Simulation summary

| formula | space group | method | result |
|---|---|---|---|
| C9H16ClNO5 | #2 | r2SCAN+rVV10 | density of states effective mass for electrons 4.0 m0; effective density of states for electrons at T = 300 K 2e+20 cm^-3; energy offset of the second conduction band from the first 0.10 eV; effective mass of a hole (m*h) 6.5 m0; m*_DOS,h 8.7 m0; valence band effective density of states Nv at 300 K 6.4e+20 cm^-3 |
| NiRbCsH6 | #156 | r2SCAN+rVV10 | principal component of the electric field gradient at the cesium site 3.96 ×10²¹ V/m²; Cs-site field-gradient asymmetry parameter 0.00; magnitude of the Cs quadrupole coupling constant 0.328 MHz; highest zero-field quadrupole resonance frequency of the Cs nuclei 0.070 MHz; principal component of the electric field gradient at the rubidium site 5.66 ×10²¹ V/m²; Rb-site field-gradient asymmetry parameter 0.00 |